Crystal  System  Method  Remark  Energy of molecular adsorption, with negative values meaning bound [eV]
bare Mo(110)  Mo(CO)6 adsorbed on a full inhibitor layer of (dimethylamino)dimethyl(octyl)silane (bound by SiMe2(nOct)(NMe2) → SiC12H28N* + ½ H2; 2.6 per nm²), 1.54 nm² cell  r2SCAN+rVV10  not checked against measurements  -0.55
pristine W(110)  H2O adsorbed on a full inhibitor layer of benzenethiol (bound by PhSH → C6H5S* + ½ H2; 2.0 per nm²), simulation cell cross-section 1.48 nm²  RPBE//r2SCAN+rVV10  r2SCAN+rVV10 missed its lab check on layers' densities and losses  0.09
pristine Co(0001)  tetraisopropoxohafnium adsorbed, simulation cell cross-section 1.47 nm²  RPBE//r2SCAN+rVV10  not checked against measurements  1.14
pristine Ru(101̄0)  bis(ethylcyclopentadienyl)ruthenium adsorbed on a full inhibitor layer of aniline (bound by aniline → C6H6N* + ½ H2; 3.3 per nm²), less one molecule per cell,, simulation cell cross-section 0.92 nm²  r2SCAN+rVV10  not checked against measurements; crowded by its periodic images; r2SCAN+rVV10's magnetism here may be an artefact  -1.37
TiN(111) with a full O overlayer on the next-layer N sites, a third of it H-terminated, carrying O-WF₅* from WF₆ + O-H* → O-WF₅* + HF  H2 adsorbed, simulation cell cross-section 0.93 nm²  rev-vdW-DF2//r2SCAN+rVV10  not checked against measurements  -0.10
a-MoO₃ with 4.1 OH/nm² (Mo native oxide model)  tricarbonyl(trimethylenemethane)ruthenium adsorbed on a full inhibitor layer of ethanol (bound by EtOH + OH* → C2H5O* + H2O; 3.4 per nm²), less one molecule per cell,, simulation cell cross-section 1.46 nm²  rev-vdW-DF2//r2SCAN+rVV10  not checked against measurements; one patch of a glass that a learned potential made  -0.56
pristine Ta(110)  tetrakis(dimethylamido)hafnium adsorbed, simulation cell cross-section 1.23 nm²  RPBE//r2SCAN+rVV10  not checked against measurements  -0.10
bare Cu(100)  tricarbonyl(trimethylenemethane)ruthenium adsorbed on a full inhibitor layer of aniline (bound by aniline → C6H6N* + ½ H2; 3.9 per nm²), 1.01 nm² cell  optB88-vdW//r2SCAN+rVV10  not checked against measurements  -0.78
amorphous Al₂O₃ with 7.2 OH per 100 Å² of surface  MoO2Cl2 adsorbed on a full inhibitor layer of (dimethylamino)dimethyl(octyl)silane (bound by SiMe2(nOct)(NMe2) + H* → SiC10H23* + C2H7N; 2.7 per nm²), less one molecule per cell,, simulation cell cross-section 1.11 nm²  rev-vdW-DF2//r2SCAN+rVV10  not checked against measurements; it binds more strongly between the inhibitors; one patch of a glass that a learned potential made; the slab has a lower form  -0.45
amorphous HfO2 with 6.7 OH per nm²  (cyclopentadienyl)trimethoxohafnium adsorbed on a full inhibitor layer of acetylacetone (enol) (bound by Hacac + OH* → C5H7O2* + H2O; 3.3 per nm²), less one molecule per cell,, 1.19 nm² cell  r2SCAN+rVV10  not checked against measurements; one patch of a glass that a learned potential made  -0.88
hydroxylated monoclinic ZrO2(-111), with 4.5 bridging OH per nm²  H2O adsorbed on a full inhibitor layer of ethanol (bound by EtOH + OH* → C2H5O* + H2O; 4.5 per nm²), 1.33 nm² cell  HSE06-D3(BJ)//r2SCAN+rVV10  r2SCAN+rVV10 missed its lab check on layers' densities and losses  -1.18
AlN(0001), with NH2 on three in four of the top Al atoms and NH3 on the rest, carrying the product of N-H* + RuCp2 → N-Ru(C5H5)* + CpH  H2 adsorbed, simulation cell cross-section 1.00 nm²  rev-vdW-DF2//r2SCAN+rVV10  not checked against measurements; the polar slab has an unscreened field; the reference surface relaxed to a lower form  -0.07
Ge(100)-(2×1), with one H on each dimer atom  tetrakis(dimethylamido)hafnium adsorbed, 1.28 nm² cell  rev-vdW-DF2//r2SCAN+rVV10  not checked against measurements  -0.60
pristine Ir(111)  MoCl5 adsorbed on a full inhibitor layer of aniline (bound by aniline → aniline*; 1.3 per nm²), less one molecule per cell,, simulation cell cross-section 1.59 nm²  r2SCAN+rVV10  not checked against measurements  -4.37
bare NiSi(010) surface, indexed in Pnma with b as the shortest axis  MoO2Cl2 adsorbed on a full inhibitor layer of butanethiol (bound by BuSH → C4H9S* + H*; 4.4 per nm²), simulation cell cross-section 1.13 nm²  optB88-vdW//r2SCAN+rVV10  not checked against measurements; the slab has a lower form  -0.99
wurtzite CoO(0001) with 5.7 bridging OH per nm² (a model of cobalt's native oxide), carrying the product of MoO2Cl2 → MoO2Cl* + Cl*  H2 adsorbed, simulation cell cross-section 1.40 nm²  HSE06-D3(BJ)//r2SCAN+rVV10  not checked against measurements  0.15